DFT results

- AlAu6Cu2 (space group C2/m): r²SCAN ρλ along the worst axis 14.4 ×10⁻¹⁶ Ω m²
- TaTiSi2Sb2 (space group P4mm): r²SCAN ρλ along the worst axis 55.8 ×10⁻¹⁶ Ω m²